BaHg [Pm-3m], neutral Hg vacancy, 32-atom cell, Hg-rich by PBEsol (remark: doubtful: it includes the strain energy of another functional's geometry) -> energy of formation 1.47 eV
scheelite-type hafnium germanate, O_i^{0} defect, supercell size: 24 atoms, reference: pure elements by WC (remark: doubtful: it includes the strain energy of another functional's geometry) -> energy of formation 2.18 eV
Nb6AsP5 [C2], V_Nb^{0} defect (site 1 of 4), supercell size: 36 atoms, reference: pure elements by r2SCAN (remark: doubtful: it includes the strain energy of another functional's geometry) -> energy of formation 4.70 eV
HfZrTi2Si8 [Amm2], V_Si^{0} defect (site 6 of 6), supercell size: 36 atoms, reference: pure elements by r2SCAN -> energy of formation 1.40 eV